DFT results

rhombohedral Zn3HgS3Se [R3m, #160] was studied in mBJ, where its hole conductivity effective mass (directional harmonic mean) equals 0.502 m0. orthorhombic MoSbAs [Cmc21, #36] was studied in PET-MAD-S 1.6 (machine-learned potential), where its heat of formation equals -0.04 eV per atom. Within vdW-DF-cx, tetragonal Al2GaFe3 [P4/mmm, #123] is found to have a mean atomic volume of 11.8 Å3/atom. Within r2SCAN meta-GGA, rhombohedral CdPb4STe4 [R-3m, #166] (pressurized to 4 GPa) (remark: without LO-TO splitting) is found to have a top zone-centre optical mode of 206 cm^-1. CuGeAsSe [R3m] was studied in r2SCAN meta-GGA, where its mean atomic volume equals 21.7 Å3/atom. Within DFT (PBEsol), tetragonal Mg2NaCsAs2 [P4mm, #99] is found to have a bulk modulus of 22 GPa. rhombohedral InCsBr2 [R-3m, #166] (biaxial ε_∥ = +1.5%, (0001) plane) was studied in rev-vdW-DF2, where its ΔE vs. the undeformed cell equals 0.740 meV atom⁻¹ and its average of the two in-plane principal stresses (tension taken as positive) equals 0.177 GPa. rhombohedral Fe2Se3 [R-3c, #167] was studied in HSE06 hybrid DFT (remark: doubtful), where its calculated direct band gap equals 1.109 eV. orthorhombic GaNi2Cu2Zr [Imm2, #44] was studied in PET-OMat-S (machine-learned potential) (remark: without LO-TO splitting), where its top zone-centre optical mode equals 360 cm^-1. Within HSE06 hybrid DFT, orthorhombic Mo3Ta2Ti [Cmm2, #35] is found to have a heat of formation of 0.00 eV per atom. cubic Cu7Co [Fm-3m, #225] was studied in HSE06 hybrid DFT (remark: not the ground state; doubtful), where its heat of formation equals 0.00 eV per atom. orthorhombic HfY3N4 [Cmmm, #65] was studied in r²SCAN-L, where its mean atomic volume equals 13.6 Å3/atom.